Computed values

Mo2CoB2 [Immm] was studied in r2SCAN meta-GGA, where its volume equals 10.2 Å³/atom.